Calculated properties

hexagonal Mg$_{2}$NiSn (P6$_{3}$/mmc) by DFT (r2SCAN) → colour CIELAB (L*) 79, colour CIELAB (a*) 2, colour CIELAB (b*) -5, colour CIELAB (C*) 6